First-principles data

triclinic Sc8Hf2Zr (P-1) was studied in PET-OMat-S (machine-learned potential), where its bulk modulus equals 59 GPa.
monoclinic MnIrSi2 (C2/m) was studied in r2SCAN meta-GGA, where its bulk modulus equals 268 GPa.
KMgSbBr5Cl (P1) was studied in PET-OMat-S (machine-learned potential), where its bulk modulus equals 13 GPa.
Within PET-OMAD-S (machine-learned potential), Nb4Ru5Ir (P-1) is found to have a bulk modulus of 250 GPa.
HfNiRu5Zn (Amm2) was studied in MACE-MPA-0 (machine-learned potential), where its bulk modulus equals 192 GPa.
Within DFT (PBEsol), tetragonal CaMgGa2Al (I-4m2) is found to have a bulk modulus of 57 GPa.
Within PET-OMat-S (machine-learned potential), tetragonal CoPt4 (I4/m) is found to have a bulk modulus of 217 GPa.
tetragonal Y2Au2Pb (P42/mnm) was studied in DFT (PBEsol), where its bulk modulus equals 85 GPa.
cubic Ca4MgAu (F-43m) was studied in MACE-MPA-0 (machine-learned potential), where its bulk modulus equals 27 GPa.
Within PET-OMat-S (machine-learned potential), tetragonal ordered Hf0.5Ti2.5NbN4 (I4/mmm) is found to have a bulk modulus of 272 GPa.
Within DFT (PBEsol), orthorhombic K2TlBr3 (Immm) is found to have a bulk modulus of 17 GPa.
Within MACE-MPA-0 (machine-learned potential), rhombohedral ordered PbS0.5Se0.25Te0.25 (R-3m) is found to have a bulk modulus of 44 GPa.
Within DFT (PBEsol), full-Heusler MnFe2Si is found to have a bulk modulus of 265 GPa.
Within DFT (PBEsol), Ca4O3F2 (C2/m) is found to have a bulk modulus of 82 GPa.
Within HSE06 hybrid DFT, trigonal Ba3InSb2O9 (P-3m1) is found to have a bulk modulus of 144 GPa.
Within PET-OMAD-S (machine-learned potential), tetragonal Cs2VOF5 (I4mm) is found to have a bulk modulus of 16 GPa.
hexagonal TaVSi (P-62m) was studied in SevenNet-l3i5 (machine-learned potential), where its bulk modulus equals 203 GPa.
CsRbMgFeH6 (P3m1) was studied in AM05, where its bulk modulus equals 22 GPa.
Within MACE-MPA-0+D3(BJ) (machine-learned potential), monoclinic Ga6Te5Se (Cm) is found to have a bulk modulus of 29 GPa.
Within PET-MAD-S 1.6 (machine-learned potential), rhombohedral ordered Ga0.375Al0.625As0.75Sb0.25 (R3m) is found to have a bulk modulus of 61 GPa.
monoclinic HgAlGaSe2 (C2/m) was studied in r2SCAN meta-GGA, where its bulk modulus equals 20 GPa.
orthorhombic AsNF2 (Cmc21) was studied in r2SCAN+D3(BJ), where its bulk modulus equals 16 GPa.
Within DFT (PBEsol), cubic MgRuIrSn (F-43m) is found to have a bulk modulus of 189 GPa.
Within SevenNet-l3i5 (machine-learned potential), half-Heusler MnPtSn (F-43m) is found to have a bulk modulus of 105 GPa.